According to r²SCAN+rVV10 shifted to the HSE06 gap, monoclinic C9H14Cl6N2O4 [P21, #4] has a refractive index at long wavelengths of 1.65, an electronic permittivity of 2.72, a refractive index at 589 nm of 1.67, a birefringence at long wavelengths of 0.086, a birefringence at 589 nm of 0.091 and a Abbe number of 54. According to r²SCAN+rVV10 shifted to the HSE06 gap, monoclinic C10H5F5Fe [P21/m, #11] has a refractive index at long wavelengths of 1.72, an electronic permittivity of 2.96, a refractive index at 589 nm of 1.75, a birefringence at long wavelengths of 0.151, a birefringence at 589 nm of 0.181 and a Abbe number of 37. According to r²SCAN shifted to the HSE06 gap, monoclinic BaO8OsP2 [C2/m, #12] has a refractive index at long wavelengths of 1.83, an electronic permittivity of 3.36, a refractive index at 589 nm of 1.92, a birefringence at long wavelengths of 0.033, a birefringence at 589 nm of 0.088 and an onset of direct absorption at 1 per μm of 2.28 eV. At the r²SCAN shifted to the HSE06 gap level, monoclinic CrNO9RbU [P21/c, #14] shows a refractive index at long wavelengths of 1.82, an electronic permittivity of 3.33, a refractive index at 589 nm of 1.88, a birefringence at long wavelengths of 0.030, a birefringence at 589 nm of 0.047 and a Abbe number of 19. According to r²SCAN+rVV10 shifted to the HSE06 gap, KNaOsBr6 [P-31c] has a refractive index at long wavelengths of 2.01, an electronic permittivity of 4.02, a refractive index at 589 nm of 1.92, a birefringence at long wavelengths of 0.051, a birefringence at 589 nm of 0.274 and an onset of direct absorption at 1 per μm of 1.54 eV. According to r²SCAN+rVV10 shifted to the HSE06 gap, triclinic C4H13GaN2 [P-1, #2] has a refractive index at long wavelengths of 1.59, an electronic permittivity of 2.54, a refractive index at 589 nm of 1.61, a birefringence at long wavelengths of 0.041, a birefringence at 589 nm of 0.046 and a Abbe number of 51. At the r²SCAN shifted to the HSE06 gap level, monoclinic strontium gallium oxide (Sr4Ga2O7) [P21/c, #14] shows a refractive index at long wavelengths of 1.80, an electronic permittivity of 3.23, a refractive index at 589 nm of 1.82, a birefringence at long wavelengths of 0.011, a birefringence at 589 nm of 0.011 and a Abbe number of 41. At the r²SCAN+rVV10 shifted to the HSE06 gap level, monoclinic rubidium calcium bromide (Rb2Ca3Br8) [C2/m, #12] shows a refractive index at long wavelengths of 1.66, an electronic permittivity of 2.76, a refractive index at 589 nm of 1.69, a birefringence at long wavelengths of 0.005, a birefringence at 589 nm of 0.006 and a Abbe number of 36. At the r²SCAN+rVV10 shifted to the HSE06 gap level, trigonal cesium indium neptunium chloride (CsInNpCl6) [P312, #149] shows a refractive index at long wavelengths of 1.77, an electronic permittivity of 3.12, a refractive index at 589 nm of 1.87, a birefringence at long wavelengths of 0.091, a birefringence at 589 nm of 0.181 and an onset of direct absorption at 1 per μm of 2.38 eV. Experimentally, Zn(N(CN)2)2 (phase not stated) has a refractive index of 1.445 (single crystal, at 589 nm, least principal value). At the r²SCAN+rVV10 shifted to the HSE06 gap level, orthorhombic ZnC4N6 (zinc dicyanamide) [Pnma, #62] shows a refractive index at long wavelengths of 1.74, an electronic permittivity of 3.02, a refractive index at 589 nm of 1.77, a birefringence at long wavelengths of 0.346, a birefringence at 589 nm of 0.375 and a Abbe number of 31. At the r²SCAN+rVV10 shifted to the HSE06 gap level, trigonal cesium silver technetium chloride (CsAgTcCl6) [P-31c, #163] shows a refractive index at long wavelengths of 1.83, an electronic permittivity of 3.36, a refractive index at 589 nm of 1.94, a birefringence at long wavelengths of 0.069, a birefringence at 589 nm of 0.141 and an onset of direct absorption at 1 per μm of 2.62 eV. According to r²SCAN+U shifted to the HSE06 gap, HoCrO3 [Pnma] has a refractive index at long wavelengths of 2.09, an electronic permittivity of 4.39, a refractive index at 589 nm of 2.14, a birefringence at long wavelengths of 0.037, a birefringence at 589 nm of 0.040 and a Abbe number of 38. At the r²SCAN+U shifted to the HSE06 gap level, monoclinic rubidium sodium cobalt oxide (RbNaCoO3) [C2/c, #15] shows a refractive index at long wavelengths of 2.10, an electronic permittivity of 4.43, a refractive index at 589 nm of 2.45, a birefringence at long wavelengths of 0.377, a birefringence at 589 nm of 0.453 and an onset of direct absorption at 1 per μm of 2.18 eV. According to r²SCAN shifted to the HSE06 gap, monoclinic potassium lithium neptunium oxide (K2Li2NpO4) [C2/m, #12] has a refractive index at long wavelengths of 1.76, an electronic permittivity of 3.11, a refractive index at 589 nm of 1.79, a birefringence at long wavelengths of 0.082, a birefringence at 589 nm of 0.092 and a Abbe number of 41. As measured, As2S3 (amorphous) has a refractive index of 2.4 (at 2000 nm). As measured, As2S3 (orpiment, P21/c) has a size of the birefringence of 0.6 (at 589 nm). As measured, As2S3 (phase not stated) has an electronic permittivity of 7.5. At the r²SCAN+rVV10 shifted to the HSE06 gap level, As2S3 [C2/m] shows a refractive index at long wavelengths of 3.48, an electronic permittivity of 12.1, a refractive index at 589 nm of 4.39, a birefringence at long wavelengths of 0.623, a birefringence at 589 nm of 1.894 and an onset of direct absorption at 1 per μm of 1.62 eV. At the r²SCAN+rVV10 shifted to the HSE06 gap level, rhombohedral barium lead chloride (Ba3Pb2Cl10) [R-3m, #166] shows a refractive index at long wavelengths of 1.86, an electronic permittivity of 3.48, a refractive index at 589 nm of 1.91, a birefringence at long wavelengths of 0.003, a birefringence at 589 nm of 0.002 and a Abbe number of 29. According to r²SCAN shifted to the HSE06 gap, tetragonal calcium gold fluoride (CaAuF4) [I4/mcm, #140] has a refractive index at long wavelengths of 1.67, an electronic permittivity of 2.80, a refractive index at 589 nm of 1.72, a birefringence at long wavelengths of 0.111, a birefringence at 589 nm of 0.156 and a Abbe number of 12. According to r²SCAN+U shifted to the HSE06 gap, trigonal MnO6TeZn [P-31c, #163] has a refractive index at long wavelengths of 2.17, an electronic permittivity of 4.71, a refractive index at 589 nm of 2.25, a birefringence at long wavelengths of 0.172, a birefringence at 589 nm of 0.195 and a Abbe number of 20. In the lab, Ag3AsS3 (R3c) shows a refractive index of 2.7, an electronic permittivity of 6.3 (proustite, along c, 295 K) and a size of the birefringence of 0.21 (at 10600 nm). According to r²SCAN shifted to the HSE06 gap, proustite silver thioarsenite has a refractive index at long wavelengths of 2.69, an electronic permittivity of 7.25, a refractive index at 589 nm of 2.96, a birefringence at long wavelengths of 0.186, a birefringence at 589 nm of 0.254 and an onset of direct absorption at 1 per μm of 2.57 eV. According to r²SCAN+U shifted to the HSE06 gap, rhombohedral sodium indium uranium iodide (NaIn2UI6) [R3, #146] has a refractive index at long wavelengths of 2.09, an electronic permittivity of 4.36, a refractive index at 589 nm of 2.21, a birefringence at long wavelengths of 0.031, a birefringence at 589 nm of 0.041 and a Abbe number of 11. According to r²SCAN+rVV10 shifted to the HSE06 gap, rhombohedral VS2 (vanadium disulfide) [R3m, #160] has a refractive index at long wavelengths of 3.77, an electronic permittivity of 14.2, a refractive index at 589 nm of 3.60, a birefringence at long wavelengths of 0.785, a birefringence at 589 nm of 0.558 and an onset of direct absorption at 1 per μm of 0.93 eV. At the r²SCAN+U shifted to the HSE06 gap level, monoclinic AmGe2O7V [C2, #5] shows a refractive index at long wavelengths of 1.90, an electronic permittivity of 3.61, a refractive index at 589 nm of 1.95, a birefringence at long wavelengths of 0.084, a birefringence at 589 nm of 0.109 and a Abbe number of 17. At the r²SCAN+U+rVV10 shifted to the HSE06 gap level, monoclinic strontium vanadium chloride (Sr2VCl6) [P21/c, #14] shows a refractive index at long wavelengths of 1.77, an electronic permittivity of 3.14, a refractive index at 589 nm of 1.79, a birefringence at long wavelengths of 0.017, a birefringence at 589 nm of 0.018 and a Abbe number of 47. At the r²SCAN shifted to the HSE06 gap level, monoclinic RuSbTe [P21, #4] shows a refractive index at long wavelengths of 4.13, an electronic permittivity of 17.1, a refractive index at 589 nm of 5.13, a birefringence at long wavelengths of 0.256, a birefringence at 589 nm of 0.354 and an onset of direct absorption at 1 per μm of 1.61 eV. According to r²SCAN shifted to the HSE06 gap, hexagonal B2Be2FKO6Sr [P63/m, #176] has a refractive index at long wavelengths of 1.58, an electronic permittivity of 2.49, a refractive index at 589 nm of 1.59, a birefringence at long wavelengths of 0.039, a birefringence at 589 nm of 0.040 and a Abbe number of 81. According to r²SCAN+rVV10 shifted to the HSE06 gap, K3Np2PuSe6 [C2/m] has a refractive index at long wavelengths of 2.40, an electronic permittivity of 5.77, a refractive index at 589 nm of 2.51, a birefringence at long wavelengths of 0.421, a birefringence at 589 nm of 0.630 and an onset of direct absorption at 1 per μm of 1.77 eV. According to r²SCAN+U+rVV10 shifted to the HSE06 gap, trigonal calcium indium vanadium chloride (CaInVCl6) [P312, #149] has a refractive index at long wavelengths of 1.89, an electronic permittivity of 3.56, a refractive index at 589 nm of 1.93, a birefringence at long wavelengths of 0.010, a birefringence at 589 nm of 0.176 and an onset of direct absorption at 1 per μm of 1.82 eV. According to r²SCAN shifted to the HSE06 gap, trigonal BBa2BrO3 [P-3m1, #164] has a refractive index at long wavelengths of 1.75, an electronic permittivity of 3.05, a refractive index at 589 nm of 1.77, a birefringence at long wavelengths of 0.029, a birefringence at 589 nm of 0.031 and a Abbe number of 46. According to r²SCAN shifted to the HSE06 gap, monoclinic Ac2IKO8 [P2/m, #10] has a refractive index at long wavelengths of 1.89, an electronic permittivity of 3.56, a refractive index at 589 nm of 1.92, a birefringence at long wavelengths of 0.016, a birefringence at 589 nm of 0.017 and a Abbe number of 40. At the r²SCAN shifted to the HSE06 gap level, triclinic HO5STl [P1, #1] shows a refractive index at long wavelengths of 1.79, an electronic permittivity of 3.20, a refractive index at 589 nm of 1.83, a birefringence at long wavelengths of 0.045, a birefringence at 589 nm of 0.049 and a Abbe number of 25. At the r²SCAN shifted to the HSE06 gap level, orthorhombic strontium mercury fluoride (Sr2HgF6) [Immm, #71] shows a refractive index at long wavelengths of 1.56, an electronic permittivity of 2.42, a refractive index at 589 nm of 1.57, a birefringence at long wavelengths of 0.004, a birefringence at 589 nm of 0.005 and a Abbe number of 58. At the r²SCAN+U shifted to the HSE06 gap level, rhombohedral rubidium radium nickel fluoride (RbRa2Ni2F9) [R3m, #160] shows a refractive index at long wavelengths of 1.58, an electronic permittivity of 2.50, a refractive index at 589 nm of 1.59, a birefringence at long wavelengths of 0.005, a birefringence at 589 nm of 0.005 and a Abbe number of 82.